Calculated properties

[r2SCAN meta-GGA] hexagonal AsIrSc in P-62m: average Sc Bader charge = 1.59 e, average Ir Bader charge = -0.88 e, average As Bader charge = -0.70 e